{"formula": "AsP3", "sg": "Cm, no. 8", "xc": "PBE+D3(BJ)", "mixing energy relative to P and As in the Cmce structure [meV per atom]": 31.97}